Pd2Se3 (Cmcm), 2D form, 3 layers by HSEsol → CBM depth below vacuum 4.38 eV
PbMn2Br6, 2D form by BEEF-vdW → CBM depth below vacuum 4.57 eV